Within r2SCAN meta-GGA, Ge on Ba's site in tetragonal BaTiO3 (P4mm) (remark: the perfect host is probably unstable at 0 K) is found to have a QTAIM charge of the Ge atom with the defect in the +2 charge state of 2.28 e, a QTAIM charge of the Ge atom with the defect in the +1 charge state of 1.83 e and a QTAIM charge of the Ge atom with the defect in the 0 charge state of 1.33 e.
Ge on Si's site in alpha-Si3N4 (P31c) (on the 6c site with 4 N neighbours at a mean 1.74 Å) was studied in r2SCAN meta-GGA, where its QTAIM charge of the Ge atom with the defect in the 0 charge state equals 2.21 e and its QTAIM charge of the Ge atom with the defect in the -2 charge state equals 1.14 e.
Within r2SCAN+rVV10, a Ge_Te center in ZnTe (zinc telluride) (remark: this charge state isn't settled) is found to have a QTAIM charge of the Ge atom with the defect in the 0 charge state of -0.32 e.
A Ge_Al center in B3 aluminium phosphide was studied in r2SCAN meta-GGA, where its QTAIM charge of the Ge atom with the defect in the +1 charge state equals 0.78 e.
Ge on In's site in bixbyite In2O3 (Ia-3) (on the 8a site with 6 O neighbours at a mean 2.18 Å) was studied in r2SCAN meta-GGA, where its QTAIM charge of the Ge atom with the defect in the +1 charge state equals 2.48 e.
Within r2SCAN meta-GGA, a Ge_C center in Si2CN4 (silicon carbodiimide nitride) (Aea2, #41) (remark: this charge state isn't settled) is found to have a QTAIM charge of the Ge atom with the defect in the -4 charge state of 1.65 e.
Within r2SCAN meta-GGA, a Ge_Al center in alpha-aluminum oxide is found to have a QTAIM charge of the Ge atom with the defect in the +1 charge state of 2.56 e, a QTAIM charge of the Ge atom with the defect in the -1 charge state of 1.36 e, a QTAIM charge of the Ge atom with the defect in the -2 charge state of 0.74 e and a QTAIM charge of the Ge atom with the defect in the -3 charge state of 0.06 e.
Within r2SCAN meta-GGA, a Ge_Si center in FeSi-type ruthenium monosilicide (P213, #198) is found to have a QTAIM charge of the Ge atom with the defect in the 0 charge state of 0.32 e.
Within r2SCAN meta-GGA, a Ge_Si center in ZrSiO4 (zirconium orthosilicate) (I41/amd, #141) (remark: this charge state isn't settled) is found to have a QTAIM charge of the Ge atom with the defect in the -2 charge state of 1.38 e.
A Ge_Al center in α-aluminium fluoride (R-3c, #167) was studied in r2SCAN meta-GGA, where its QTAIM charge of the Ge atom with the defect in the +1 charge state equals 2.88 e and its QTAIM charge of the Ge atom with the defect in the -1 charge state equals 1.64 e.
A Ge_As center in GaAs (gallium(III) arsenide) was studied in r2SCAN meta-GGA, where its QTAIM charge of the Ge atom with the defect in the 0 charge state equals -0.39 e and its QTAIM charge of the Ge atom with the defect in the -1 charge state equals -0.43 e.
A Ge_Li center in ferroelectric LN (R3c, #161) was studied in r2SCAN meta-GGA, where its QTAIM charge of the Ge atom with the defect in the +3 charge state equals 2.54 e and its QTAIM charge of the Ge atom with the defect in the +1 charge state equals 1.46 e.
A Ge_Y center in orthorhombic yttrium trifluoride was studied in r2SCAN meta-GGA, where its QTAIM charge of the Ge atom with the defect in the +1 charge state equals 2.81 e, its QTAIM charge of the Ge atom with the defect in the -1 charge state equals 1.60 e, its QTAIM charge of the Ge atom with the defect in the -2 charge state equals 0.92 e and its QTAIM charge of the Ge atom with the defect in the -3 charge state equals 0.40 e.
Within r2SCAN+rVV10, Ge on P's site in zinc-blende InP (F-43m) is found to have a QTAIM charge of the Ge atom with the defect in the 0 charge state of -0.53 e and a QTAIM charge of the Ge atom with the defect in the -1 charge state of -0.60 e.
Within r2SCAN meta-GGA, a Ge_Ta center in ferroelectric lithium tantalate is found to have a QTAIM charge of the Ge atom with the defect in the +3 charge state of 2.53 e, a QTAIM charge of the Ge atom with the defect in the -1 charge state of 2.56 e and a QTAIM charge of the Ge atom with the defect in the -3 charge state of 1.52 e.
A Ge_Hf center in ordered Hf0.5Zr0.5O2 (Cmmm, #65) was studied in r2SCAN meta-GGA, where its QTAIM charge of the Ge atom with the defect in the 0 charge state equals 2.51 e and its QTAIM charge of the Ge atom with the defect in the -2 charge state equals 1.44 e.
Within r2SCAN+rVV10, a Ge_Sb center in GaSb (gallium antimonide) is found to have a QTAIM charge of the Ge atom with the defect in the -1 charge state of -0.36 e.
Within r2SCAN meta-GGA, a Ge_In center in ordered In0.125Al0.875N (Cm, #8) (an ordered alloy) is found to have a QTAIM charge of the Ge atom with the defect in the +1 charge state of 2.05 e.
Within r2SCAN meta-GGA, a Ge_Si center in zincblende silicon carbide is found to have a QTAIM charge of the Ge atom with the defect in the 0 charge state of 1.52 e.
Ge on Si's site in beta-MoSi2 (P6222) was studied in r2SCAN meta-GGA (remark: may be far off, from a poor partition), where its QTAIM charge of the Ge atom with the defect in the 0 charge state equals -0.21 e.
Within r2SCAN+rVV10, a neutral Ge atom on C's site in H-covered diamond(111) (0.88 nm² cell) (remark: charges from the smooth valence density) is found to have a Bader charge of the Ge atom (in the top atomic layer) of 1.47 e, a Bader charge of the Ge atom (in the second atomic layer) of 1.58 e, a Bader charge of the Ge atom (in the third atomic layer) of 1.61 e, a Bader charge of the Ge atom (in the fourth atomic layer) of 1.63 e and a Bader charge of the Ge atom (in the eighth atomic layer) of 1.64 e.
Within r2SCAN meta-GGA, a Ge_As center in AlAs (aluminum arsenide) is found to have a QTAIM charge of the Ge atom with the defect in the +1 charge state of -1.73 e and a QTAIM charge of the Ge atom with the defect in the -1 charge state of -2.40 e.
Within r2SCAN+rVV10, a Ge_As center in monoclinic arsenic selenide (P21/c, #14) (on the 4e site with 3 Se neighbours at a mean 2.42 Å) is found to have a QTAIM charge of the Ge atom with the defect in the +1 charge state of 0.96 e, a QTAIM charge of the Ge atom with the defect in the 0 charge state of 0.79 e and a QTAIM charge of the Ge atom with the defect in the -1 charge state of 0.67 e.